Computed values

Experiment gives SrB6 (Pm-3m) a formation enthalpy of -50.4 kcal/mol (298 K). When SrB$_{6}$ [Pm-3m, cubic] is calculated with PBEsol+D3(BJ) (remark: doubtful: it includes the strain energy of another functional's geometry), the energy of formation is -0.46 eV per atom. We ran DFT (r2SCAN) on a substitutional gold impurity at the platinum site (next to 8 Al, 2 Cu and 1 Pt) in Pt$_{2}$NiCuAl$_{6}$ [Cm, monoclinic] (substitution level 1/6) and found that its substitution energy is 1.85 eV. When a substitutional scandium impurity at the gold site in A15 Ti$_{3}$Au (substitution level 1/8) is calculated with DFT (r2SCAN), the density of states within about 0.4 eV of the Fermi level is 1.128 states/eV per atom. We ran DFT (r2SCAN) on the (1 0 0) face of Ta$_{3}$V$_{2}$C$_{5}$ [C2/m, monoclinic] (thickness t = 4.4 Å) and found that its work function is 4.33 eV. When a (100) film of Sc4Ga2O (about 8 Å thick (on the ordered crystal's own axes), with Lu for the outermost Sc) is calculated with DFT (r2SCAN), the work function is 3.26 eV. We ran TASK on AuGaBrI$_{3}$ [P1, triclinic] (remark: doubtful) and found that its hole mass (harmonic mean over directions) is 1.062 m_e. When the (0 1 0) face of ordered Cd$_{0.4}$Zn$_{0.6}$S$_{0.8}$Se$_{0.2}$ [Imm2, orthorhombic] (thickness t = 7.9 Å) is calculated with DFT (PBEsol), the surface energy is 0.44 J/m². We ran DFT (PBEsol) on BaBePH [P3m1, trigonal] and found that its mean electron mass is 1.13 electron masses.